Computed values

When the surface reaction HCOOH(ads) → HCO(ads) + OH(ads) on CH$_{2}$CHCH$_{2}$-covered Ru(0001) (2.9 CH$_{2}$CHCH$_{2}$ per nm²) (simulation cell of 1.02 nm² in the surface plane) is calculated with harmonic transition-state theory on optB88-vdW//rev-vdW-DF2 (remark: the same calculation in rev-vdW-DF2 missed its lab check on clean surfaces' barriers; an adsorbed state may be short-lived), the log10 of the reverse rate coefficient in s⁻¹ per surface site at 300 °C, for unit coverages of the reacting species is 7.3.
When the reaction Si2H6* → 2 SiH3* on Si-terminated TaSi2(10-12) precovered with 9.2 Cl per nm² (1.53 nm² cell) is calculated with harmonic transition-state theory on r2SCAN+rVV10//rev-vdW-DF2 (remark: the same calculation in rev-vdW-DF2 missed its lab check on clean surfaces' barriers; the surface itself rearranges; the layer rearranges into a higher form than its reference, and a lower one may exist; the layer has a lower arrangement that the search missed; counts from the reactant's rearranged layer; the top may be too high, as its layer is in a higher form than the reactant's; may include a further rebuilding of the surface; the layer is metastable; only an estimate, as no saddle converged), the log10 of the reverse rate coefficient in s⁻¹ per surface site at 300 °C, for unit coverages of the reacting species is -0.3.
We ran harmonic transition-state theory on r2SCAN+rVV10//rev-vdW-DF2 on the reaction SiCl2* → SiCl* + Cl* on Co/Si-terminated CoSi(100) precovered with 10.2 O per nm² (1.17 nm² cell) (remark: the same calculation in rev-vdW-DF2 missed its lab check on clean surfaces' barriers; the surface itself rearranges; the energy of spin polarization is rev-vdW-DF2's; the layer rearranges into a lower form than its reference; an adsorbed state may be short-lived; the saddle has no imaginary mode on a rigid slab; counts from the reactant's rearranged layer; may include a further rebuilding of the surface; the slab's lower magnetic state isn't used) and found that its log10 of the reverse rate coefficient in s⁻¹ per surface site at 300 °C, for unit coverages of the reacting species is 11.4.
We ran harmonic transition-state theory on optB88-vdW//rev-vdW-DF2 on the splitting of adsorbed SiCl$_{3}$N(C(CH$_{3}$)(NCH$_{3}$))(CH$_{3}$) into surface-bound SiCl$_{3}$ and N,N'-dimethylacetamidinate fragments on the CoSi$_{2}$(110) face terminated by both cobalt and silicon (Me-amd: N,N'-dimethylacetamidinate) (remark: the same calculation in rev-vdW-DF2 missed its lab check on barriers; the saddle is mainly another motion than the bond's breaking) and found that its log10 of the reverse rate coefficient in s⁻¹ per surface site at 300 °C, for unit coverages of the reacting species is -8.1 and its log10 of the reactive sticking coefficient at 300 °C is -7.0.
We ran harmonic transition-state theory on optB88-vdW//rev-vdW-DF2 on Mo(c-CCHCHCHCH)(CO)2(NO)* → Mo(CO)2(NO)* + c-CCHCHCHCH* on Mo(110) (remark: the same calculation in rev-vdW-DF2 missed its lab check on barriers; the barrier may be far too high, as the path may not begin at the reactant's lowest pose) and found that its log10 of the reverse rate coefficient in s⁻¹ per surface site at 300 °C, for unit coverages of the reacting species is 2.6.
When the reaction cyclo[C(CH3)(NCH3)N(CH3)SiH2]* → SiH2C(CH3)(NCH3)2* on Ni/Si-terminated NiSi(010) (axes b < a < c) is calculated with harmonic transition-state theory on RPBE//rev-vdW-DF2 (remark: the barrier may be far too high, as the path may not begin at the reactant's lowest pose; only an estimate, as no saddle converged), the log10 of the reverse rate constant in s⁻¹ at 300 °C is 6.2.
We ran harmonic transition-state theory on optB88-vdW//rev-vdW-DF2 on the reaction Si(CH3)(CHCH2)* → SiCHCH2* + CH3* on Al/Cu-terminated θ-CuAl2(101) (remark: the same calculation in rev-vdW-DF2 missed its lab check on barriers) and found that its log10 of the reverse rate coefficient in s⁻¹ per surface site at 300 °C, for unit coverages of the reacting species is 3.5.
We ran harmonic transition-state theory on RPBE//rev-vdW-DF2 on *RhCl(PF3)2 + *Si → *Rh(PF3)2 + *SiCl on Rh(211) (remark: a lower path, on which other bonds change too, may exist; the barrier may be far too high, as the path may not begin at the reactant's lowest pose) and found that its log10 of the reverse rate coefficient in s⁻¹ per surface site at 300 °C, for unit coverages of the reacting species is -3.0.
When the elementary step HCOOH* → CHOH* + O* on CH$_{2}$CHCH$_{2}$-covered Ir(111) with 2.9 preadsorbed CH$_{2}$CHCH$_{2}$ per nm² (simulation cell of 1.03 nm² in the surface plane) is calculated with harmonic transition-state theory on RPBE//rev-vdW-DF2, the log10 of the reverse rate coefficient in s⁻¹ per surface site at 300 °C, for unit coverages of the reacting species is 6.6.
We ran harmonic transition-state theory on RPBE//rev-vdW-DF2 on the Si$_{3}$H$_{8}$* → SiH$_{3}$SiH$_{2}$SiH$_{2}$* + H* step on CsCl-type RuSi(110) with Ru/Si termination and a CO precoverage of 6.2 nm⁻² (simulation cell of 0.97 nm² in the surface plane) and found that its log10 of the reverse rate coefficient in s⁻¹ per surface site at 300 °C, for unit coverages of the reacting species is 4.8 and its base-10 logarithm of the reaction probability per incident gas molecule at 300 °C, if not blocked by the layer is -12.8.
We ran harmonic transition-state theory on RPBE//rev-vdW-DF2 on the reaction SiH$_{3}$CH$_{3}$* → CH$_{3}$* + SiH$_{3}$* on Si-terminated tetragonal MoSi$_{2}$(112) precovered with 5.6 I per nm² (simulation cell of 1.24 nm² in the surface plane) (remark: the surface itself rearranges; the barrier may be far too high, as the path may not begin at the reactant's lowest pose; the layer rearranges into a higher form than its reference, and a lower one may exist; the search may have missed a lower arrangement of the layer) and found that its log10 of the reverse rate coefficient in s⁻¹ per surface site at 300 °C, for unit coverages of the reacting species is -2.0.